gas-phase ligand exchange WOCl4 + Al(N(CH3)2)3 → WO(N(CH3)2)Cl3 + Al(N(CH3)2)2Cl | PW6B95-D3(BJ)//ωB97X-D3(BJ) (remark: not checked against measurements) | enthalpy change at 298 K from the separated reactants to the singlet activated complex of step 2 of 2 -113.3 kJ mol⁻¹
the reaction SiHOCH3* → SiOCH3* + H* on Si-terminated HfSi(210) (axes b < c < a) | rev-vdW-DF2 (remark: not checked against measurements) | surface reaction energy ΔE, each adsorbate in its own cell 0.26 eV
β-Si₃N₄ [P6₃/m, #176], nitrogen self-interstitial, charge -3, atom: N with 3 Si at 1.74 Å, part of the defect | r2SCAN ΔSCF (remark: such values missed their lab check) | N 1s core-level shift with respect to the site-averaged pristine bulk value -2.64 eV | initial-state N 1s binding-energy shift with respect to the N site average in the pristine crystal -2.59 eV | final-state term of the N 1s CLS (referenced to the mean of all N sites in the defect-free bulk) -0.05 eV
SrAg₂Ge₂ [I4/mmm, #139], r2SCAN-relaxed structure | HSE06 + Boltzmann transport with a constant mean free path (remark: not checked against measurements) | transverse orbital magnetoresistance Δρ/ρ at Bλ = 100 T nm (averaged over three axes) 0.65 % | transverse orbital magnetoresistance Δρ/ρ at Bλ = 1000 T nm (averaged over three axes) 22 % | longitudinal orbital MR (three-axis average, field × mean free path = 100 T nm) 0.27 % | longitudinal orbital MR (three-axis average, field × mean free path = 1000 T nm) 11 %
gas-phase reaction Co(thd)3 → Co(thd)2 + thd, thd: 2,2,6,6-tetramethyl-3,5-heptanedionato | r2SCAN-D4//PBE0-D3(BJ) (remark: not checked against measurements; the functionals disagree widely) | bond strength as the dissociation enthalpy at T = 298 K 282.6 kJ mol⁻¹
step H₂* + O* → OH* + H* on Ru(0001) with a preadsorbed O coverage of 11.8 nm⁻², 1.02 nm² of surface per periodic cell | optB88-vdW//rev-vdW-DF2 (remark: not checked against measurements; a stray imaginary mode, so a lower structure may lie near) | surface reaction energy ΔE, each adsorbate in its own cell -0.53 eV
α-cristobalite SiO₂(101) surface with a single-silanol density of 4.9 nm⁻², reaction O-Hf(C5H5)(NMe2)2* + H2O → O-Hf(NMe2)2(OH)* + CpH (co-reactant's ligand exchange; following O-H* + HfCp(NMe2)3 → O-Hf(C5H5)(NMe2)2* + HNMe2; the grafted Hf is bonded to one O of the surface), cell cross-section 1.63 nm² parallel to the surface | transition-state theory on r2SCAN+rVV10 (remark: this method missed its lab check on barriers; a higher saddle may lie on the way) | log10 of the reaction rate per free site in s⁻¹ from the gas at 1 Torr and 100 °C -0.2 | log10 of the reaction rate per free site in s⁻¹ from the gas at 1 Torr and 200 °C 0.4 | log10 of the reaction rate per free site in s⁻¹ from the gas at 1 Torr and 300 °C 0.8 | log10 of the reaction rate per free site in s⁻¹ from the gas at 1 Torr and 400 °C 1.1 | log10(k/s⁻¹) from the adsorbed state at 100 °C 1.1 | log10(k/s⁻¹) from the adsorbed state at 200 °C 3.6
CH3CH2CH2N(CH3)CH3 adsorbed on Ni/Si-terminated NiSi(111) | RPBE//rev-vdW-DF2 (remark: the same calculation in rev-vdW-DF2 missed its lab check) | E_ads (negative if bound) -0.21 eV | formation energy relative to CH₄(g), NH₃(g) and H₂(g) 4.54 eV
phosphosilicate glass (PSG) with P:Si = 1:8 (Si₃₂P₄O₇₄ model), reaction Si-O + HF → Si-F + H-O of one molecule with one Si-O bond, single typical site: bond length 1.61 Å, Si under attack with 4 O neighbors, departing O with 2 Si neighbors and a bond angle of 162° | PBE0-D3(BJ) on r2SCAN+rVV10 geometries (remark: barely checked against measurements; the glass is a bond-switching model; probably about 0.2 eV too low, to judge by coupled cluster on molecules; a higher saddle may lie on the way) | transition state energy ETS (referenced to the free gas and pristine glass) 1.38 eV | ETS − E(lowest state of the molecule beside the bond) 2.01 eV
gas-phase dissociation InMe2(vinyl) → InMe2 + C2H3 | r2SCAN-D4//ωB97X-D3(BJ) (remark: not checked against measurements) | dissociation energy at 0 K 2.77 eV
GaMe3 adsorbed on Si(100)-(2×1), with one NH2 and one H on each dimer, and every NH2 on the same side of the row, associative (non-dissociative) adsorption at 0.85 nm⁻² | r2SCAN+rVV10 (remark: not checked against measurements) | adsorption energy E_ads (negative = exothermic) -1.00 eV
diamond (C), substitutional fluorine, charge +2, spin 1/2, about C3v symmetry, nucleus: C with 4 C at 1.53 to 1.57 Å, 2.31 Å from the atom with the most spin, mean of 3 alike | HSE | isotropic ¹³C hyperfine coupling constant 13.2 MHz | b(¹³C) (where A∥ = a + 2b) 1.56 MHz | Voronoi atomic spin population ρ 0.012 electrons | s-orbital spin population in the atom's PAW sphere 0.002 electrons | p-orbital spin population in the atom's PAW sphere 0.006 electrons
bare Mo(110), reaction Mo(CO)6 → Mo(CO)5* + CO* at a full inhibitor layer of methanesulfonic acid (bound by MeSO3H → CH3SO3* + ½ H2; 5.9 per nm²), 1.54 nm² cell, gas at 10 Pa | transition-state theory on optB88-vdW//r2SCAN+rVV10 (remark: not checked against measurements; from a constrained structure, not a true saddle; the final products' energy is unknown; the inhibitors move aside, over an unknown barrier; with estimated vibrations) | base-10 logarithm of the per-site net rate in s⁻¹ at 150 °C, assuming no competing reactions -71.9 | base-10 logarithm of the per-site net rate in s⁻¹ at 250 °C, assuming no competing reactions -58.9 | base-10 logarithm of the per-site net rate in s⁻¹ at 350 °C, assuming no competing reactions -50.0
reaction TiF4* + SiCl3* → TiF3* + SiCl3F* on Si-terminated C49-TiSi2(021) (axes a < c < b) | harmonic transition-state theory on r2SCAN+rVV10//rev-vdW-DF2 (remark: the same calculation in rev-vdW-DF2 missed its lab check on barriers; the surface itself rearranges; the saddle is only one stage's, and another may be higher; DFT didn't follow the whole path) | log10 of the backward rate constant in site⁻¹ s⁻¹ at 300 °C and unit coverages 2.2
addition reaction MoO₂Br₂ + N₂H₄ → MoO(NH₂NH)(OH)Br₂ in the gas phase | ωB97X-D3(BJ) | first reactant's Hirshfeld charge on molybdenum 0.83 e | d(H–N) of the reacting bond in the second reactant 1.02 Å | Mayer bond order (MBO) of the reactive H–N bond in the second reactant 0.99
Co_Te point defect in suspended monolayer 2H-MoTe₂ | dielectric-dependent range-separated hybrid r2SCAN | q at EF = E_VBM + Eg/2 0.00 e | most positive stable charge state 1 e | lowest thermodynamically stable charge state -1 e
amorphous In-Zn oxide (In:Zn = 1:1), O atom (bonded to 2 In and 1 Zn at 1.98 to 2.09 Å), defect-free, quenched sample 2 | HSE06 on r2SCAN geometries (remark: such values missed their lab check; a learned potential made the glass) | ¹⁷O quadrupolar coupling constant C_Q 5.61 MHz
AlH₂(CH₃) on the Al-terminated (110) surface of Al₃Ti | rev-vdW-DF2 (remark: this method missed its lab check on binding energies) | harmonic ΔG_ads at 200 °C, 10 Pa -0.62 eV | harmonic ΔG_ads at 300 °C, 10 Pa -0.36 eV | harmonic ΔG_ads at 400 °C, 10 Pa -0.09 eV
reaction Al(N(CH3)3)* → Al* + N(CH3)3* on Al-terminated θ-CuAl2(001) | rev-vdW-DF2 | Al-N separation at the saddle point for the dissociating bond 3.31 Å | magnitude of the TS imaginary frequency with the slab atoms held fixed 41 1/cm | net adsorbate charge at the transition state from Bader analysis 0.10 e | zero-point energy correction to the forward activation energy -0.06 eV
binding of F⁻ to [InF₅(H₂O)]²⁻ in water to give [InF₆]³⁻ and H₂O | ωB97M-V/SMD//B3LYP-D4 with 12 explicit outer waters (remark: this method missed its lab check; the method's mean absolute error on like measurements is 1.8 log units) | log10 of the stability constant at 25 °C -2.4 | standard Gibbs free energy change for the reaction at 25 °C 13.9 kJ mol⁻¹
gaseous SnMe2, name: dimethyltin | r2SCAN-D4//ωB97X-D3(BJ) (remark: not checked against measurements) | ionisation energy (vertical) 7.86 eV | adiabatic ionization potential 7.56 eV | vertical electron affinity 0.78 eV | adiabatic EA 0.88 eV | vertical detachment energy of the anion 0.88 eV
Ga-substituted wurtzite Al₀.₈₃Sc₀.₁₇N (8.33% cation-site substitution), zero pressure, single Al₃₆Sc₈Ga₄N₄₈ SQS realization, uniform (no nucleation or domain walls) switching through the layered hexagonal structure | r²SCAN | spontaneous polarization Ps (half the switched charge along c) 124.2 μC/cm²
wurtzite AlN [P63mc], Ge on Al's site next to interstitial N, in its lowest form at each charge | HSE (remark: not checked against measurements) | shift of the defect formation energy on -1.5% hydrostatic volume change, q = -2, Fermi level pinned at the valence band maximum 281 meV | shift of the defect formation energy on +1.5% hydrostatic volume change, q = -2, Fermi level pinned at the valence band maximum -278 meV | strain-induced shift in formation energy under -2% in-plane biaxial strain on (001), q = -2, EF = E_VBM 700 meV | strain-induced shift in formation energy under +2% in-plane biaxial strain on (001), q = -2, EF = E_VBM -779 meV | formation energy at -1% strain under [100] uniaxial stress relative to the unstrained crystal, charge state -2, energetically most favourable orientation, Fermi level at the valence band maximum 72 meV | formation energy at +1% strain under [100] uniaxial stress relative to the unstrained crystal, charge state -2, energetically most favourable orientation, Fermi level at the valence band maximum -172 meV
vapor-phase elimination of atomic Cl from MoCl₂(NH₂) to give MoCl(NH₂) | PBE0-D3(BJ)//ωB97X-D3(BJ) (remark: not checked against measurements) | dissociation energy at 0 K 4.19 eV